Calculations on holes in La₃ONSe₂ (No. 12) with HSE06 + spin-orbit coupling yield a Seebeck coefficient at 300 K and a carrier concentration of 1e+18 cm⁻³ of 623 μV K⁻¹, a Seebeck coefficient at 300 K and a carrier concentration of 1e+19 cm⁻³ of 426 μV K⁻¹, a Seebeck coefficient at 300 K and a carrier concentration of 1e+20 cm⁻³ of 235 μV K⁻¹ and a Seebeck coefficient at 300 K and a carrier concentration of 1e+21 cm⁻³ of 83 μV K⁻¹.
With HSE06 + spin-orbit coupling, we obtain for electrons in BaAu2SnS4 (I222) a Seebeck coefficient at 300 K and a carrier concentration of 1e+18 cm⁻³ of -377 μV K⁻¹, a Seebeck coefficient at 300 K and a carrier concentration of 1e+19 cm⁻³ of -189 μV K⁻¹, a Seebeck coefficient at 300 K and a carrier concentration of 1e+20 cm⁻³ of -56 μV K⁻¹ and a Seebeck coefficient at 300 K and a carrier concentration of 1e+21 cm⁻³ of -39 μV K⁻¹.
With r2SCAN + spin-orbit coupling, we obtain for electrons as charge carriers in pyrite-type lead(IV) oxide (remark: The undoped crystal's own electrons and holes change the coefficient by 10 μV/K or more up to 10¹⁹ per cm³ at 300 K, up to 10²⁰ at 600 K and up to 10²⁰ at 900 K, and the second set's often at heavier doping and lower temperature too. Those values, of which some even have their sign reversed, hang on the overlap, and on giving electrons and holes the same relaxation time. r2SCAN can close a real gap. HSE06 gives these bands no gap) a Seebeck coefficient at 300 K and a carrier concentration of 1e+18 cm⁻³ of 11 μV K⁻¹, a Seebeck coefficient at 300 K and a carrier concentration of 1e+19 cm⁻³ of 3 μV K⁻¹ and a Seebeck coefficient at 300 K and a carrier concentration of 1e+20 cm⁻³ of -44 μV K⁻¹.
Calculations on electrons in BaY2ZnO5 (Pnma) with r2SCAN + spin-orbit coupling yield a Seebeck coefficient at 300 K and a carrier concentration of 1e+18 cm⁻³ of -549 μV K⁻¹, a Seebeck coefficient at 300 K and a carrier concentration of 1e+19 cm⁻³ of -354 μV K⁻¹, a Seebeck coefficient at 300 K and a carrier concentration of 1e+20 cm⁻³ of -181 μV K⁻¹ and a Seebeck coefficient at 300 K and a carrier concentration of 1e+21 cm⁻³ of -42 μV K⁻¹.
With HSE06 + spin-orbit coupling, we obtain for electrons as charge carriers in La₅O₂NS₄ (No. 12) a Seebeck coefficient at 300 K and a carrier concentration of 1e+18 cm⁻³ of -527 μV K⁻¹, a Seebeck coefficient at 300 K and a carrier concentration of 1e+19 cm⁻³ of -331 μV K⁻¹, a Seebeck coefficient at 300 K and a carrier concentration of 1e+20 cm⁻³ of -158 μV K⁻¹ and a Seebeck coefficient at 300 K and a carrier concentration of 1e+21 cm⁻³ of -44 μV K⁻¹.
Calculations on electrons as charge carriers in LuBiO₄ (No. 14) with r2SCAN + spin-orbit coupling yield a Seebeck coefficient at 300 K and a carrier concentration of 1e+18 cm⁻³ of -360 μV K⁻¹, a Seebeck coefficient at 300 K and a carrier concentration of 1e+19 cm⁻³ of -175 μV K⁻¹ and a Seebeck coefficient at 300 K and a carrier concentration of 1e+20 cm⁻³ of -54 μV K⁻¹.
With HSE06 + spin-orbit coupling, we obtain for holes in BaCdP2O7 (P-1) (remark: The holes are so heavy that they may hop rather than move in bands, which the calculation assumes) a Seebeck coefficient at 300 K and a carrier concentration of 1e+18 cm⁻³ of 735 μV K⁻¹, a Seebeck coefficient at 300 K and a carrier concentration of 1e+19 cm⁻³ of 536 μV K⁻¹, a Seebeck coefficient at 300 K and a carrier concentration of 1e+20 cm⁻³ of 338 μV K⁻¹ and a Seebeck coefficient at 300 K and a carrier concentration of 1e+21 cm⁻³ of 147 μV K⁻¹.
With HSE06 + spin-orbit coupling, we obtain for holes in Cd₂Sn₂AsP₃ (No. 5) a Seebeck coefficient at 300 K and a carrier concentration of 1e+18 cm⁻³ of 420 μV K⁻¹, a Seebeck coefficient at 300 K and a carrier concentration of 1e+19 cm⁻³ of 246 μV K⁻¹, a Seebeck coefficient at 300 K and a carrier concentration of 1e+20 cm⁻³ of 120 μV K⁻¹ and a Seebeck coefficient at 300 K and a carrier concentration of 1e+21 cm⁻³ of 45 μV K⁻¹.
With HSE06 + spin-orbit coupling, we obtain for holes in cubic strontium fluoride (No. 225) a Seebeck coefficient at 300 K and a carrier concentration of 1e+18 cm⁻³ of 850 μV K⁻¹, a Seebeck coefficient at 300 K and a carrier concentration of 1e+19 cm⁻³ of 652 μV K⁻¹, a Seebeck coefficient at 300 K and a carrier concentration of 1e+20 cm⁻³ of 455 μV K⁻¹ and a Seebeck coefficient at 300 K and a carrier concentration of 1e+21 cm⁻³ of 267 μV K⁻¹.
Calculations on electrons as charge carriers in LuBiO₃ (No. 161) with HSE06 + spin-orbit coupling yield a Seebeck coefficient at 300 K and a carrier concentration of 1e+18 cm⁻³ of -548 μV K⁻¹, a Seebeck coefficient at 300 K and a carrier concentration of 1e+19 cm⁻³ of -351 μV K⁻¹, a Seebeck coefficient at 300 K and a carrier concentration of 1e+20 cm⁻³ of -169 μV K⁻¹ and a Seebeck coefficient at 300 K and a carrier concentration of 1e+21 cm⁻³ of -54 μV K⁻¹.
With r2SCAN + spin-orbit coupling, we obtain for electrons as charge carriers in barytocalcite barium calcium carbonate a Seebeck coefficient at 300 K and a carrier concentration of 1e+18 cm⁻³ of -599 μV K⁻¹, a Seebeck coefficient at 300 K and a carrier concentration of 1e+19 cm⁻³ of -402 μV K⁻¹, a Seebeck coefficient at 300 K and a carrier concentration of 1e+20 cm⁻³ of -217 μV K⁻¹ and a Seebeck coefficient at 300 K and a carrier concentration of 1e+21 cm⁻³ of -78 μV K⁻¹.
With r2SCAN + spin-orbit coupling, we obtain for electrons as charge carriers in La₃SbO₇ (No. 63) a Seebeck coefficient at 300 K and a carrier concentration of 1e+18 cm⁻³ of -443 μV K⁻¹, a Seebeck coefficient at 300 K and a carrier concentration of 1e+19 cm⁻³ of -250 μV K⁻¹, a Seebeck coefficient at 300 K and a carrier concentration of 1e+20 cm⁻³ of -91 μV K⁻¹ and a Seebeck coefficient at 300 K and a carrier concentration of 1e+21 cm⁻³ of -23 μV K⁻¹.
With HSE06 + spin-orbit coupling, we obtain for electrons in Sr3GeO5 (P4/ncc) a Seebeck coefficient at 300 K and a carrier concentration of 1e+18 cm⁻³ of -374 μV K⁻¹, a Seebeck coefficient at 300 K and a carrier concentration of 1e+19 cm⁻³ of -187 μV K⁻¹ and a Seebeck coefficient at 300 K and a carrier concentration of 1e+20 cm⁻³ of -56 μV K⁻¹.
With HSE06 + spin-orbit coupling, we obtain for electrons as charge carriers in indium oxyhydroxide (InO(OH)) (No. 31) a Seebeck coefficient at 300 K and a carrier concentration of 1e+18 cm⁻³ of -329 μV K⁻¹, a Seebeck coefficient at 300 K and a carrier concentration of 1e+19 cm⁻³ of -148 μV K⁻¹ and a Seebeck coefficient at 300 K and a carrier concentration of 1e+20 cm⁻³ of -40 μV K⁻¹.
Calculations on electrons in LuAlO3 (Pnma) with r2SCAN + spin-orbit coupling yield a Seebeck coefficient at 300 K and a carrier concentration of 1e+18 cm⁻³ of -510 μV K⁻¹, a Seebeck coefficient at 300 K and a carrier concentration of 1e+19 cm⁻³ of -322 μV K⁻¹, a Seebeck coefficient at 300 K and a carrier concentration of 1e+20 cm⁻³ of -177 μV K⁻¹ and a Seebeck coefficient at 300 K and a carrier concentration of 1e+21 cm⁻³ of -67 μV K⁻¹.
Calculations on electrons in Ca2ZnF6 (P21/c) with HSE06 + spin-orbit coupling yield a Seebeck coefficient at 300 K and a carrier concentration of 1e+18 cm⁻³ of -422 μV K⁻¹, a Seebeck coefficient at 300 K and a carrier concentration of 1e+19 cm⁻³ of -230 μV K⁻¹ and a Seebeck coefficient at 300 K and a carrier concentration of 1e+20 cm⁻³ of -77 μV K⁻¹.
Calculations on electrons as charge carriers in Au₃NbTe₂Se₂ (No. 35) with r2SCAN + spin-orbit coupling (remark: The undoped crystal's own electrons and holes change the coefficient by 10 μV/K or more up to 10¹⁸ per cm³ at 900 K, and the second set's often at heavier doping and lower temperature too. Those values hang on the gap, and on giving electrons and holes the same relaxation time. r2SCAN usually makes a gap too narrow. HSE06 gives these bands a gap of 1.46 eV) yield a Seebeck coefficient at 300 K and a carrier concentration of 1e+18 cm⁻³ of -430 μV K⁻¹, a Seebeck coefficient at 300 K and a carrier concentration of 1e+19 cm⁻³ of -246 μV K⁻¹, a Seebeck coefficient at 300 K and a carrier concentration of 1e+20 cm⁻³ of -141 μV K⁻¹ and a Seebeck coefficient at 300 K and a carrier concentration of 1e+21 cm⁻³ of -96 μV K⁻¹.
With r2SCAN + spin-orbit coupling, we obtain for electrons as charge carriers in lithium phosphate monobasic (LiH₂PO₄) (No. 33) a Seebeck coefficient at 300 K and a carrier concentration of 1e+18 cm⁻³ of -418 μV K⁻¹, a Seebeck coefficient at 300 K and a carrier concentration of 1e+19 cm⁻³ of -226 μV K⁻¹ and a Seebeck coefficient at 300 K and a carrier concentration of 1e+20 cm⁻³ of -75 μV K⁻¹.
Calculations on electrons in CaCuP (P63/mmc) with HSE06 + spin-orbit coupling yield a Seebeck coefficient at 300 K and a carrier concentration of 1e+18 cm⁻³ of -618 μV K⁻¹, a Seebeck coefficient at 300 K and a carrier concentration of 1e+19 cm⁻³ of -421 μV K⁻¹, a Seebeck coefficient at 300 K and a carrier concentration of 1e+20 cm⁻³ of -231 μV K⁻¹ and a Seebeck coefficient at 300 K and a carrier concentration of 1e+21 cm⁻³ of -78 μV K⁻¹.
With r2SCAN + spin-orbit coupling, we obtain for holes in Be4Te3Se (P-4m2) a Seebeck coefficient at 300 K and a carrier concentration of 1e+18 cm⁻³ of 386 μV K⁻¹, a Seebeck coefficient at 300 K and a carrier concentration of 1e+19 cm⁻³ of 209 μV K⁻¹, a Seebeck coefficient at 300 K and a carrier concentration of 1e+20 cm⁻³ of 98 μV K⁻¹ and a Seebeck coefficient at 300 K and a carrier concentration of 1e+21 cm⁻³ of 22 μV K⁻¹.
Calculations on holes in barium tellurite (BaTeO₃) (No. 11) with r2SCAN + spin-orbit coupling yield a Seebeck coefficient at 300 K and a carrier concentration of 1e+18 cm⁻³ of 705 μV K⁻¹, a Seebeck coefficient at 300 K and a carrier concentration of 1e+19 cm⁻³ of 507 μV K⁻¹, a Seebeck coefficient at 300 K and a carrier concentration of 1e+20 cm⁻³ of 309 μV K⁻¹ and a Seebeck coefficient at 300 K and a carrier concentration of 1e+21 cm⁻³ of 115 μV K⁻¹.
Calculations on holes in MgAs₄ (No. 92) with r2SCAN + spin-orbit coupling (remark: The undoped crystal's own electrons and holes change the coefficient by 10 μV/K or more up to 10¹⁸ per cm³ at 900 K, and the second set's often at heavier doping and lower temperature too. Those values hang on the gap, and on giving electrons and holes the same relaxation time. r2SCAN usually makes a gap too narrow. HSE06 gives these bands a gap of 1.45 eV) yield a Seebeck coefficient at 300 K and a carrier concentration of 1e+18 cm⁻³ of 576 μV K⁻¹, a Seebeck coefficient at 300 K and a carrier concentration of 1e+19 cm⁻³ of 382 μV K⁻¹, a Seebeck coefficient at 300 K and a carrier concentration of 1e+20 cm⁻³ of 218 μV K⁻¹ and a Seebeck coefficient at 300 K and a carrier concentration of 1e+21 cm⁻³ of 79 μV K⁻¹.
Calculations on holes in aragonite-type strontium carbonate with HSE06 + spin-orbit coupling yield a Seebeck coefficient at 300 K and a carrier concentration of 1e+18 cm⁻³ of 703 μV K⁻¹, a Seebeck coefficient at 300 K and a carrier concentration of 1e+19 cm⁻³ of 505 μV K⁻¹, a Seebeck coefficient at 300 K and a carrier concentration of 1e+20 cm⁻³ of 308 μV K⁻¹ and a Seebeck coefficient at 300 K and a carrier concentration of 1e+21 cm⁻³ of 125 μV K⁻¹.
With r2SCAN + spin-orbit coupling, we obtain for holes in HgCd3Se4 (P-43m) (remark: The undoped crystal's own electrons and holes change the coefficient by 10 μV/K or more up to 10¹⁸ per cm³ at 600 K and up to 10¹⁹ at 900 K, and the second set's often at heavier doping and lower temperature too. Those values, of which some even have their sign reversed, hang on the gap, and on giving electrons and holes the same relaxation time. r2SCAN usually makes a gap too narrow. HSE06 gives these bands a gap of 0.94 eV) a Seebeck coefficient at 300 K and a carrier concentration of 1e+18 cm⁻³ of 501 μV K⁻¹, a Seebeck coefficient at 300 K and a carrier concentration of 1e+19 cm⁻³ of 305 μV K⁻¹, a Seebeck coefficient at 300 K and a carrier concentration of 1e+20 cm⁻³ of 134 μV K⁻¹ and a Seebeck coefficient at 300 K and a carrier concentration of 1e+21 cm⁻³ of 48 μV K⁻¹.
Calculations on holes in orthorhombic stannous tungstate with r2SCAN + spin-orbit coupling (remark: The undoped crystal's own electrons and holes change the coefficient by 10 μV/K or more up to 10¹⁸ per cm³ at 900 K, and the second set's often at heavier doping and lower temperature too. Those values hang on the gap, and on giving electrons and holes the same relaxation time. r2SCAN usually makes a gap too narrow. HSE06 gives these bands a gap of 2.05 eV) yield a Seebeck coefficient at 300 K and a carrier concentration of 1e+18 cm⁻³ of 710 μV K⁻¹, a Seebeck coefficient at 300 K and a carrier concentration of 1e+19 cm⁻³ of 512 μV K⁻¹, a Seebeck coefficient at 300 K and a carrier concentration of 1e+20 cm⁻³ of 315 μV K⁻¹ and a Seebeck coefficient at 300 K and a carrier concentration of 1e+21 cm⁻³ of 129 μV K⁻¹.
With HSE06 + spin-orbit coupling, we obtain for holes in Y₂O₂(O₂) (No. 12) a Seebeck coefficient at 300 K and a carrier concentration of 1e+18 cm⁻³ of 710 μV K⁻¹, a Seebeck coefficient at 300 K and a carrier concentration of 1e+19 cm⁻³ of 512 μV K⁻¹, a Seebeck coefficient at 300 K and a carrier concentration of 1e+20 cm⁻³ of 317 μV K⁻¹ and a Seebeck coefficient at 300 K and a carrier concentration of 1e+21 cm⁻³ of 142 μV K⁻¹.
Calculations on holes in rhombohedral barium cyanamide with r2SCAN + spin-orbit coupling yield a Seebeck coefficient at 300 K and a carrier concentration of 1e+18 cm⁻³ of 723 μV K⁻¹, a Seebeck coefficient at 300 K and a carrier concentration of 1e+19 cm⁻³ of 525 μV K⁻¹, a Seebeck coefficient at 300 K and a carrier concentration of 1e+20 cm⁻³ of 328 μV K⁻¹ and a Seebeck coefficient at 300 K and a carrier concentration of 1e+21 cm⁻³ of 138 μV K⁻¹.
With r2SCAN + spin-orbit coupling, we obtain for electrons as charge carriers in magnesium indium telluride (MgIn₂Te₄) (No. 82) a Seebeck coefficient at 300 K and a carrier concentration of 1e+18 cm⁻³ of -314 μV K⁻¹, a Seebeck coefficient at 300 K and a carrier concentration of 1e+19 cm⁻³ of -172 μV K⁻¹, a Seebeck coefficient at 300 K and a carrier concentration of 1e+20 cm⁻³ of -111 μV K⁻¹ and a Seebeck coefficient at 300 K and a carrier concentration of 1e+21 cm⁻³ of -49 μV K⁻¹.
With r2SCAN + spin-orbit coupling, we obtain for electrons in ZrOTe (P4/nmm) (remark: The undoped crystal's own electrons and holes change the coefficient by 10 μV/K or more up to 10¹⁸ per cm³ at 600 K and up to 10²⁰ at 900 K, and the second set's often at heavier doping and lower temperature too. Those values, of which some even have their sign reversed, hang on the gap, and on giving electrons and holes the same relaxation time. r2SCAN usually makes a gap too narrow. HSE06 gives these bands a gap of 1.03 eV) a Seebeck coefficient at 300 K and a carrier concentration of 1e+18 cm⁻³ of -640 μV K⁻¹, a Seebeck coefficient at 300 K and a carrier concentration of 1e+19 cm⁻³ of -443 μV K⁻¹, a Seebeck coefficient at 300 K and a carrier concentration of 1e+20 cm⁻³ of -250 μV K⁻¹ and a Seebeck coefficient at 300 K and a carrier concentration of 1e+21 cm⁻³ of -95 μV K⁻¹.
Calculations on electrons as charge carriers in triclinic bismuth tantalate with r2SCAN + spin-orbit coupling yield a Seebeck coefficient at 300 K and a carrier concentration of 1e+18 cm⁻³ of -638 μV K⁻¹, a Seebeck coefficient at 300 K and a carrier concentration of 1e+19 cm⁻³ of -441 μV K⁻¹, a Seebeck coefficient at 300 K and a carrier concentration of 1e+20 cm⁻³ of -249 μV K⁻¹ and a Seebeck coefficient at 300 K and a carrier concentration of 1e+21 cm⁻³ of -85 μV K⁻¹.
Calculations on holes in AgPtAsS₂ (No. 36) with r2SCAN + spin-orbit coupling (remark: The undoped crystal's own electrons and holes change the coefficient by 10 μV/K or more up to 10¹⁸ per cm³ at 300 K, up to 10¹⁹ at 600 K and up to 10²⁰ at 900 K, and the second set's often at heavier doping and lower temperature too. Those values, of which some even have their sign reversed, hang on the gap, and on giving electrons and holes the same relaxation time. r2SCAN usually makes a gap too narrow. HSE06 gives these bands a gap of 0.69 eV) yield a Seebeck coefficient at 300 K and a carrier concentration of 1e+18 cm⁻³ of 354 μV K⁻¹, a Seebeck coefficient at 300 K and a carrier concentration of 1e+19 cm⁻³ of 243 μV K⁻¹, a Seebeck coefficient at 300 K and a carrier concentration of 1e+20 cm⁻³ of 86 μV K⁻¹ and a Seebeck coefficient at 300 K and a carrier concentration of 1e+21 cm⁻³ of 41 μV K⁻¹.
Calculations on electrons as charge carriers in BaPd(SO₄)₂ (No. 12) with r2SCAN + spin-orbit coupling yield a Seebeck coefficient at 300 K and a carrier concentration of 1e+18 cm⁻³ of -738 μV K⁻¹, a Seebeck coefficient at 300 K and a carrier concentration of 1e+19 cm⁻³ of -539 μV K⁻¹, a Seebeck coefficient at 300 K and a carrier concentration of 1e+20 cm⁻³ of -340 μV K⁻¹ and a Seebeck coefficient at 300 K and a carrier concentration of 1e+21 cm⁻³ of -130 μV K⁻¹.